{"compound": "ordered Cs0.25Rb0.75GdO2", "space_group": "R-3m", "method": "MACE-MPA-0 (machine-learned potential)", "bulk modulus [GPa]": 74}
{"compound": "VCoGe", "space_group": "Pnma", "system": "-0.8% biaxial strain in the (001) plane", "method": "r2SCAN meta-GGA", "lattice constant a [Å]": 5.975, "lattice constant b [Å]": 3.603, "lattice constant c [Å]": 6.949, "density [g/cm³]": 8.104, "mean distance to the nearest neighbour [Å]": 2.366, "shortest distance from Co to its first shell of neighbours [Å]": 2.289}
{"compound": "Zr3Sr2O8", "space_group": "C2/m", "system": "P = 8 GPa", "method": "DFT (PBEsol)", "volume [Å³/atom]": 14.2}
{"compound": "VPt7", "space_group": "Fm-3m", "method": "PET-OMat-S (machine-learned potential)", "bulk modulus [GPa]": 236}
{"compound": "Ga5Fe2Ti", "space_group": "I4/mmm", "method": "PET-OMat-S (machine-learned potential)", "formation energy [eV/atom]": -0.20}
{"compound": "InZnPTe", "space_group": "R3m", "system": "keeping the ZnInPSe lattice", "method": "DFT (PBEsol)", "shear modulus (Hill average) [GPa]": 24.81, "Young's modulus (Hill average) [GPa]": 68.19, "elastic constant C11 [GPa]": 135.3, "elastic constant C12 [GPa]": 73.63, "elastic constant C13 [GPa]": 64.34}
{"compound": "MgSnPbSe3", "space_group": "Imm2", "method": "DFT-LDA", "remark": "doubtful", "hole mass (harmonic mean over directions) [m_e]": 0.185}
{"compound": "LaIrAs", "space_group": "I41md", "system": "-4.5% uniaxial strain along [100], other dimensions held", "method": "DFT (PBEsol)", "energy relative to the unstrained cell [meV/atom]": 22.60, "uniaxial stress, positive in tension [GPa]": -7.718}
{"compound": "ordered Ga0.625Al0.375P0.125Sb0.875", "space_group": "Pmm2", "method": "DFT (PBEsol)", "remark": "doubtful: the gap is so narrow that the bands may be inverted", "hole mass (harmonic mean over directions) [m_e]": 0.080}
{"compound": "AlOs8", "space_group": "I4/mmm", "method": "DFT (PBEsol)", "formation energy [eV/atom]": 0.53}
{"compound": "Ni2RuTi2Si5", "space_group": "P4/mmm", "method": "v2-sregTM", "density of states within about 0.4 eV of the Fermi level [states/eV per atom]": 0.476}
{"compound": "CuO", "space_group": "Cmce", "system": "+1% axial strain along [100] at fixed cross-section", "method": "DFT (PBEsol)", "density of states within about 0.2 eV of the Fermi level [states/eV per atom]": 0.774, "energy relative to the unstrained cell [meV/atom]": 0.976, "uniaxial stress, positive in tension [GPa]": 3.331}
{"compound": "ordered GaSi0.5Ge0.5O3", "space_group": "P31m", "system": "P = 3 GPa", "method": "SevenNet-0 (machine-learned potential)", "volume [Å³/atom]": 12.3}
{"compound": "Cs2YbBrCl3", "space_group": "Cmcm", "method": "r2SCAN meta-GGA", "hole mass (harmonic mean over directions) [m_e]": 1.846, "energy relative to the Immm order [meV/atom]": -34.19}
{"compound": "Nb6PbS16", "space_group": "Amm2", "system": "P = 2 GPa", "method": "HSE06 hybrid DFT", "volume [Å³/atom]": 21.8}
{"compound": "Ti6TeS", "space_group": "Amm2", "system": "Amm2 order with 67% unlike pairs", "method": "DFT (PBEsol)", "volume [Å³/atom]": 16.3}
{"compound": "ZnSn3Cd2O6", "space_group": "P4mm", "method": "r2SCAN-L", "theoretical smallest direct gap [eV]": 1.212}
{"compound": "ordered La2Ru2Al0.5Ga0.5", "space_group": "C2", "system": "ε_biax = +2.4% in the (100) plane, all other strains zero", "method": "r2SCAN+SOC", "density of states within about 0.2 eV of the Fermi level [states/eV per atom]": 0.464}
{"compound": "AgSbTe2", "space_group": "Amm2", "method": "DFT-LDA", "density of states within about 0.2 eV of the Fermi level [states/eV per atom]": 0.432, "mean Fermi velocity [10⁵ m/s]": 6.589}
{"compound": "Ba2Ag4CuGe3", "space_group": "P-4m2", "method": "DFT (PBEsol)", "volume [Å³/atom]": 21.8}
{"compound": "AgPd4Mo", "space_group": "Pmmm", "system": "ε_biax = +2.4% in the (010) plane, all other strains zero", "method": "PET-OMAD-S (machine-learned potential)", "energy relative to the unstrained cell [meV/atom]": 19.91, "mean in-plane stress, positive in tension [GPa]": 8.299}
{"compound": "L12 Ir3Ta", "space_group": "Pm-3m", "method": "DFT-LDA", "density of states within about 0.2 eV of the Fermi level [states/eV per atom]": 0.382, "mean Fermi velocity [10⁵ m/s]": 5.964}
{"compound": "ZnAu6Sc", "space_group": "P4/mmm", "method": "DFT (PBEsol)", "remark": "without LO-TO splitting", "highest zone-center phonon frequency [cm-1]": 208}
{"compound": "CuMn2Ge", "space_group": "P4/mmm", "system": "udud magnetic order", "method": "DFT-LDA", "net magnetic moment [μB/atom]": 0.00}
{"compound": "Zn4Cd2MgTe7", "space_group": "R3m", "system": "P = 4 GPa", "method": "PET-OMat-S+D3(BJ) (machine-learned potential)", "volume [Å³/atom]": 28.4}
{"compound": "AlInO3", "space_group": "R3c", "system": "ε_biax = -1.5% in the (0001) plane, all other strains zero", "method": "DFT (PBEsol)", "theoretical band gap [eV]": 2.58}
{"compound": "TlAg2", "space_group": "Cmcm", "method": "PET-OMAD-S (machine-learned potential)", "lowest optical phonon at the zone centre (negative if imaginary) [cm⁻¹]": 53.55}
{"compound": "InCu4Zn", "space_group": "F-43m", "method": "DFT (PBEsol)", "theoretical band gap [eV]": 0.00}
{"compound": "Bi2RaO6", "space_group": "P-31m", "method": "DFT (PBEsol)", "theoretical band gap [eV]": 1.30}
{"compound": "FeOsSrO6", "space_group": "P-31m", "method": "SevenNet-l3i5 (machine-learned potential)", "remark": "not the ground state", "elastic constant C11 [GPa]": 65.07, "elastic constant C12 [GPa]": 71.42, "elastic constant C13 [GPa]": 21.47, "elastic constant C33 [GPa]": 64.79, "elastic constant C44 [GPa]": 12.46}
{"compound": "Pd2Ni2Fe7Mn3", "space_group": "P4mm", "method": "r2SCAN meta-GGA", "density of states within about 0.4 eV of the Fermi level [states/eV per atom]": 0.525, "spin polarisation near the Fermi level [%]": -10.68, "largest spin moment on one atom [μB]": 3.172}
{"compound": "NiTa5", "space_group": "P4/mmm", "method": "MACE-MPA-0 (machine-learned potential)", "volume [Å³/atom]": 17.0}